| crystal | system | theory | remark | CBM weight on layer 2 from the bottom [%] | CBM weight on layer 3 from the bottom [%] |
|---|---|---|---|---|---|
| a 3-layer stack of α-In2Se3-type Ga2Se3 (fourfold side up) in AcBbA BaCcB CbAaC stacking | sites lettered from the bottom, anions in capitals | rev-vdW-DF2 with spin-orbit coupling | not checked against measurements; rough, as the gap is nearly or fully closed | 0.00 | 0.00 |